DFT results

When Al$_{2}$Fe$_{2}$Ba$_{2}$Li$_{4}$As$_{5}$P [Pmm2, no. 25] is calculated with r2SCAN, the heat of formation is -0.84 eV per atom.
When Ca$_{2}$PdP$_{2}$O$_{8}$ [C2/m, no. 12] is calculated with r2SCAN, the heat of formation is -2.60 eV per atom.
We ran r2SCAN on the vanadium molybdenum aluminum carbide V$_{3}$MoAl$_{2}$C$_{2}$ [P6$_{3}$/mmc, no. 194] and found that its heat of formation is -0.49 eV per atom.
Experiment gives Bi2O3 (P21/c) a formation enthalpy of -138 kcal/mol (298 K). We ran r2SCAN on the bismuth oxide Bi$_{2}$O$_{3}$ [R3m, no. 160] and found that its heat of formation is -1.10 eV per atom.
We ran r2SCAN on the lanthanum palladium silicide LaPd$_{6}$Si$_{3}$ [Pnma, no. 62] and found that its heat of formation is -0.80 eV per atom.
When the titanium copper phosphide TiCu$_{3}$P$_{2}$ [C2/m, no. 12] is calculated with r2SCAN+rVV10, the heat of formation is -0.47 eV per atom.
When the calcium magnesium iron telluride CaMgFeTe$_{3}$ [P2$_{1}$/m, no. 11] is calculated with r2SCAN, the heat of formation is -0.95 eV per atom.
When Co$_{2}$Ni$_{2}$SeS$_{7}$ [P1, no. 1] is calculated with r2SCAN, the heat of formation is -0.41 eV per atom.
We ran r2SCAN on intermetallic NbV$_{4}$Ga$_{3}$ [Cmmm, no. 65] and found that its heat of formation is -0.21 eV per atom.
When intermetallic Sc$_{3}$PtZn$_{2}$ [P$\bar{3}$m1, no. 164] is calculated with r2SCAN, the heat of formation is -0.74 eV per atom.
When the calcium magnesium rhenium oxide CaMgRe$_{2}$O$_{6}$ [Pmc2$_{1}$, no. 26] is calculated with HSE06, the heat of formation is -2.00 eV per atom.
We ran r2SCAN on intermetallic ZrNb$_{2}$Fe$_{4}$Ni [R3m, no. 160] and found that its heat of formation is -0.08 eV per atom.
When Y2ZnNiSe5 [C2/m] is calculated with r2SCAN+rVV10, the heat of formation is -1.37 eV per atom.
We ran r2SCAN on the tantalum silver silicide Ta$_{3}$AgSi [Cm, no. 8] and found that its heat of formation is -0.28 eV per atom.
When intermetallic Ti$_{5}$Mn$_{4}$ [C2/m, no. 12] is calculated with r2SCAN, the heat of formation is -0.08 eV per atom.
In experiments on MgSeO3 (amorphous), the formation enthalpy is -892.22 kJ/mol, or -1.8494 eV/atom (298 K). We ran r2SCAN+rVV10 on MgSeO$_{3}$ [P$\bar{1}$, no. 2] and found that its heat of formation is -1.77 eV per atom.
When Zn$_{3}$O$_{5}$C [C2, no. 5] is calculated with r2SCAN+rVV10, the heat of formation is -1.44 eV per atom.
We ran r2SCAN+U on NiTeO$_{4}$ [P$\bar{4}$2$_{1}$m, no. 113] and found that its heat of formation is -1.20 eV per atom.
We ran r2SCAN on the calcium iron oxide Ca$_{5}$Fe$_{6}$O$_{14}$ [Cmc2$_{1}$, no. 36] and found that its heat of formation is -2.31 eV per atom.
When the tantalum rhodium germanide TaRh$_{3}$Ge$_{3}$ [P1, no. 1] is calculated with r2SCAN, the heat of formation is -0.46 eV per atom.
When the gallium ruthenium niobium oxide GaRuNbO$_{6}$ [P$\bar{1}$, no. 2] is calculated with r2SCAN, the heat of formation is -2.08 eV per atom.
When the lanthanum platinum bismuth antimonide La$_{2}$PtBiSb [P3m1, no. 156] is calculated with r2SCAN+D4, the heat of formation is -1.27 eV per atom.
When SrB$_{2}$O$_{3}$F$_{2}$ [P321, no. 150] is calculated with HSE06, the heat of formation is -3.04 eV per atom.
When CuVO4 [P21/m] is calculated with r2SCAN+U, the heat of formation is -1.58 eV per atom.